Si(100)-(2×1), with one Cl on each dimer atom, etch step (*Si)SiCl3 → *SiCl + SiCl2(g) (SiCl2 leaving; once the site has reacted with 2 Cl2; Ge in place of one of the site's Si neighbours), 1.18 nm² cell; rev-vdW-DF2//r2SCAN+rVV10 (remark: r2SCAN+rVV10 missed its lab check on barriers; includes the strain of a crowded layer); E_a: 0.74 eV; reverse activation energy from the adsorbed products: 0.31 eV; overall barrier including desorption (largest rise from any state to a later one): 0.74 eV
fluorinated wurtzite ZnO(101̄0) with 11.9 F/nm², ligand transfer F* + Al(C2H5)3 → C2H5* + AlF(C2H5)2, which hands C2H5 to a top Zn atom (originally bonded to 4 F and 1 O), 1.34 nm^2 surface supercell; rev-vdW-DF2//r2SCAN+rVV10 (remark: r2SCAN+rVV10 missed its lab check on barriers; a higher saddle may lie on the way; a lower path may exist; a structure isn't fully relaxed; its electronic state is in doubt; the surface is metastable, as it has a lower form); activation barrier relative to the adsorbed state: 0.09 eV
bare Ge(100)-p(2×2) buckled-dimer surface, etch step (*Ge)2(*GeBr)GeBr → the surface without it + GeBr2(g) (GeBr2 leaving, with its neighbour's Br; once the site has reacted with 1 Br2), 1.28 nm^2 surface supercell; RPBE//r2SCAN+rVV10 (remark: r2SCAN+rVV10 missed its lab check on barriers; a lower path may exist; for the first to leave a perfect terrace; the products lie above the transition state; the saddle covers only part of the step); E_a: 1.49 eV; overall barrier including desorption (largest rise from any state to a later one): 2.42 eV
a-HfO₂ (6.7 OH/nm²), reaction O-H* + AlMe3 → O-AlMe2* + CH4 (AlMe3 = trimethylaluminium), simulation cell cross-section 1.19 nm²; rev-vdW-DF2//r2SCAN+rVV10 (remark: r2SCAN+rVV10 missed its lab check on barriers; one patch of a glass that a learned potential made); activation energy from the adsorbed state: 0.23 eV; transition-state energy referenced to the reactants at infinite separation: -1.14 eV
H-terminated Si₀.₅Ge₀.₅(100)-(2×1) (one H per dimer atom), reaction Ge2H6 → GeH3* + GeH3* (opening one of the surface's Si-Ge bonds), simulation cell cross-section 1.22 nm²; rev-vdW-DF2//r2SCAN+rVV10 (remark: r2SCAN+rVV10 missed its lab check on barriers; a lower path may exist; one random arrangement of the alloy); activation energy from the adsorbed state: 2.23 eV; transition-state energy referenced to the reactants at infinite separation: 1.89 eV
a-SiO₂ (4.1 OH/nm²), reaction Mo(CO)6 → Mo(CO)5* + CO, simulation cell cross-section 1.45 nm²; HSE06-D3(BJ)//r2SCAN+rVV10 (remark: r2SCAN+rVV10 missed its lab check on barriers; one patch of a glass that a learned potential made; the slab has a lower form); activation energy from the adsorbed state: 1.14 eV; transition-state energy referenced to the reactants at infinite separation: 0.25 eV
vitreous ZrO₂, reaction Zr-O + NH3 → Zr-NH2 + H-O of one molecule with one Zr-O bond, single 2.02 Å bond picked for low TS energy, attacked Zr 6-fold coordinated by O, leaving O 3-fold coordinated by Zr with its other bonds at 130° and 132° to this one; r2SCAN on r2SCAN+rVV10 geometries (remark: barely checked against measurements; a learned potential made the glass; other bonds change too; probably about 0.2 eV too low, to judge by coupled cluster on molecules; the search is unsure in glasses with a metal; includes the molecule's move from another atom, where it may react more easily; the attacked bond doesn't fully break); energy barrier relative to the most stable pre-reaction complex at the bond: 0.77 eV
bare Mo(110), reaction OctPO3H2 → C8H18O3P* + H* (by C-H scission; OctPO3H2 = octylphosphonic acid), 1.54 nm² cell; r2SCAN+rVV10 (remark: this method missed its lab check on barriers; crowded by its periodic images); activation energy from the adsorbed state: 0.74 eV
otherwise clean (001) surface of GaAs in the β2(2×4) structure, reaction AsH2* + H* → AsH* + H2(g) (elimination from an adsorbed fragment; the group's H leaves with the other site's H) at a threefold atom at the trench's edge and the dimer atom that it bears (Ga-AsH2 and As-H), periodic surface cell, 2.55 nm²; rev-vdW-DF2//r2SCAN+rVV10 (remark: not checked against measurements); E_a: 1.59 eV
H:InP(001)-2×2, reaction Zn(CH3)2(g) + H* → ZnCH3* + CH4(g) (exchange with a surface group; the molecule's C atom bonds to the surface group's H atom, and the rest of the molecule stays on the surface) at a surface P atom, 1 H/dimer, cell area 1.39 nm²; RPBE//r2SCAN+rVV10 (remark: not checked against measurements); activation barrier relative to the adsorbed state: 0.96 eV; apparent barrier referenced to separated reactants: 1.21 eV; reverse activation energy from the adsorbed products: 2.00 eV; overall energy barrier including desorption (largest rise from any state to a later one): 1.21 eV
a-Al₂O₃ (7.2 OH/nm²), reaction C11H19O2* + H* → Hthd at a full inhibitor layer of 2,2,6,6-tetramethyl-3,5-heptanedione (enol) (bound by Hthd + OH* → C11H19O2* + H2O; 1.8 per nm²), simulation cell cross-section 1.11 nm²; rev-vdW-DF2//r2SCAN+rVV10 (remark: r2SCAN+rVV10 missed its lab check on layers' densities and losses; crowded by its periodic images; one patch of a glass that a learned potential made; the slab has a lower form); E_a: 1.33 eV
hydrogen-terminated 4H-SiC (0001) with bilayer-height steps, reaction H* + H* → H2(g) (recombinative desorption) at two neighbouring atoms of a step's edge (C-H and C-H), periodic surface cell, 2.62 nm²; RPBE//r2SCAN+rVV10 (remark: r2SCAN+rVV10 missed its lab check on barriers; a higher saddle may lie on the way; a spin crossing wasn't calculated; the saddle covers only part of the step); E_a: 4.51 eV
clean Si(001)-2x1, reaction Sb (second layer) + Si (top layer) → Sb (top layer) + Si (second layer) (direct exchange between the top two layers; the two bonded atoms swap places directly, with no adatom or vacancy to help), periodic surface cell, 2.36 nm²; RPBE//r2SCAN+rVV10 (remark: not checked against measurements; a bare dimer is flat rather than buckled in some state; its electronic state is in doubt); E_a: 0.72 eV; activation energy of the reverse reaction: 1.85 eV
clean TiN (100) facet, reaction Ru(dmbd)(CO)3 → Ru(CO)3* + dmbd* (Ru(dmbd)(CO)3 = tricarbonyl(2,3-dimethylbutadiene)ruthenium), simulation cell cross-section 1.16 nm²; optB88-vdW//r2SCAN+rVV10 (remark: r2SCAN+rVV10 missed its lab check on barriers; from a constrained structure, not a true saddle); activation energy from the adsorbed state: 0.60 eV; transition-state energy referenced to the reactants at infinite separation: -0.92 eV
amorphous Si₃N₄ with 4.3×10¹⁴ cm⁻² NH₂ and 4.3×10¹⁴ cm⁻² NH, reaction CF3COOH → O2CCF3* + H* (opening one of the surface's Si-N bonds), simulation cell cross-section 1.16 nm²; ωB97M-V//r2SCAN+rVV10 (remark: r2SCAN+rVV10 missed its lab check on barriers; its edge-sharing tetrahedra may be unusually reactive; one patch of a glass that a learned potential made; the slab has a lower form); activation energy from the adsorbed state: -0.01 eV; transition-state energy referenced to the reactants at infinite separation: -0.93 eV; largest E_a from a path minimum: 0.37 eV